Calculated properties

formula & symmetry & functional & shear modulus [GPa] & Young's modulus [GPa] \\
\hline
Bi$_4$HgNb$_8$Ta$_{18}$ & P4/mmm, no. 123 & r²SCAN & 25 & 65 \\
Pt$_9$Rh$_3$Y$_4$ & Pm$\bar{3}$n, no. 223 & r²SCAN & 80 & 209 \\
PtPd$_2$Ta & I4/mmm, no. 139 & LDA & 111 & 294 \\
V12Re3Tc & Cmmm & r²SCAN & 81 & 219 \\
Ru$_7$Sm$_4$Ge$_6$ & Im$\bar{3}$m, no. 229 & r²SCAN & 80 & 202 \\
Y$_2$Se$_3$ & C2/m, no. 12 & r²SCAN & 30 & 73 \\
BeZn$_4$HgTe$_6$ & P$\bar{4}$2$_1$m, no. 113 & r2SCAN+rVV10 & 25 & 64 \\
Zr$_2$NiN$_2$Se$_2$ & R$\bar{3}$m, no. 166 & r²SCAN & 65 & 167 \\
AlMg$_{12}$Sc$_5$ & P31m, no. 157 & r²SCAN & 21 & 55 \\
CuNi$_4$Hf & P6$_3$mc, no. 186 & r²SCAN & 81 & 215 \\
Pd$_3$La$_7$ & P6$_3$mc, no. 186 & r²SCAN & 11 & 31 \\
NbCsTeO$_6$ & Ima2, no. 46 & r²SCAN & 84 & 204 \\